DFT results

the nitrogen-on-oxygen substitutional defect in InGaZnO4 (amorphous) (averaged over sites) was studied in r2SCAN (remark: a learned potential made the glass; not checked against measurements, and a related check on crystals missed; a single hole may be bound too weakly), where its (0/+) donor level below the conduction band equals 0.96 eV, its (−/0) acceptor level below the conduction band equals 0.51 eV, its (0/+) donor level above the valence band equals 0.41 eV and its (−/0) acceptor level above the valence band equals 0.86 eV.